Calculated properties

cubic double perovskite strontium aluminum tantalate, tantalum-site cadmium, sublattice concentration 1/4 by EV93 (remark: doubtful: the moment doesn't fit the electron count, so bands are partly filled on this k-mesh) -> cell spin magnetic moment 2.786 Bohr magnetons, highest spin moment of any atom 0.255 Bohr magnetons
AlAu6Pd2, film with its surfaces parallel to the (100) planes, about 14 Å thick, orientation given in the ordered crystal's axes, with copper in place of the outermost gold by GGA-PBEsol -> E_vac − E_F 4.87 eV
V2NiPt3Si6 [Fmm2] by r²SCAN -> volume 15.3 Å³/atom
ClFH8N2 [F-43m, no. 216] by r²SCAN -> heat of formation -0.76 eV per atom
iron trigallide [P42/mnm, no. 136], gallium-site lead (2-fold site), dopant: Pb, 8.33% by GGA-PBEsol -> cell spin magnetic moment 0.930 Bohr magnetons, highest spin moment of any atom 0.321 Bohr magnetons
Sr3AsBi [Pmmn], (100) surface, 9.6 Å film by r²SCAN+SOC -> valence band maximum below the vacuum level 3.78 eV
zinc-blende CdSe [F-43m], Mg substituting for Cd, 1 in 16 by r²SCAN -> lattice parameter along the a axis 6.122 Å, average nearest-neighbor distance at the 4-coordinate dopant site 2.581 Å, change in average atomic volume -0.581 %
TiRuRhZn, (110) film, about 8 Å thick, with Pd for the outermost Rh by vdW-DF-cx (remark: doubtful) -> density of states within about 0.2 eV of the Fermi energy 0.575 states/eV per atom
GeMgO6Sn2 [R3, no. 146] by evGW@r²SCAN -> computed width of the largest electronic gap close to E_F 3.782 eV, computed energy gap between occupied and unoccupied states 3.782 eV
V3C2 [Cmcm] by r²SCAN+rVV10 -> density of states within about 0.4 eV of the Fermi energy 0.473 states/eV per atom
Co2Cu2In3Sb3 [P3m1, no. 156], (11-20)-oriented surface, 8.3 Å slab by DFT-LDA (remark: doubtful: it includes the strain energy of another functional's geometry) -> surface energy 1.03 J m-2
FeGe3Mn5 [P63/mcm, no. 193], manganese-site cobalt (11-fold site), sublattice concentration 1/20 by HSE -> density of states within about 0.4 eV of the Fermi energy 0.292 states/eV per atom, spin polarization around the Fermi energy -42.69 %, cell spin magnetic moment 75.15 Bohr magnetons, highest spin moment of any atom 3.626 Bohr magnetons